{"compound": "NiF3", "space_group": "C2/m", "method": "r²SCAN+U+rVV10", "exfoliation energy [meV/Å²]": 15.0, "exfoliation energy [meV/atom]": 40, "layer ionisation energy [eV]": 9.78, "layer electron affinity [eV]": 8.43, "layer thickness between outermost nuclei [Å]": 2.02}
{"compound": "C10H8MnN6O4S2", "space_group": "P-1", "method": "r²SCAN+rVV10", "net moment [μB per atom]": 0.00}